Simulation summary

Calculations on orthorhombic Ti2MoHfO8 in Cmm2 with DFT-HSE06 yield a maximum site-projected spin moment of 0.992 Bohr magnetons.
Calculations on hexagonal WSeTe in P-6m2 (P-6m2 chemical order, 7% hetero-pairs) with rev-vdW-DF2 yield a ρ_calc of 9.426 g cm⁻³, a mean distance to the closest neighbouring atom of 2.630 angstrom, a length of lattice vector a of 3.416 angstrom and a c-axis length of 27.22 angstrom.
Calculations on trigonal InCuAg in P3m1 with DFT-PBE yield an atomic volume of 18 Å³/atom.
Experiment gives BN (F-43m) a shear modulus of 409 GPa (cubic), a Young's modulus of 860 GPa (cubic), a Poisson's ratio of 0.15 (cubic) and a Knoop hardness of 4700 kgf/mm² (cubic). Calculations on cubic boron nitride with r²SCAN+rVV10 yield a Voigt–Reuss–Hill shear modulus of 403.9 GPa, a VRH-averaged elastic modulus E of 903.2 GPa, a relative total energy (P-6m2 phase taken as zero) of 25.19 meV/atom, a Poisson's ratio ν_H in the Hill approximation of 0.118 and an empirical Vickers hardness estimate of 60.99 GPa.